Computed values

Crystal, Space group, Theory, Result
Sr9Sn3N2, P-3m1, r2SCAN+rVV10, ΔEf -0.83 eV per atom
Dy₂MgSe₄ spinel, -, r²SCAN, density 5.65 g cm⁻³; decomposition energy ΔEd (compound minus competing phases) 3 meV/atom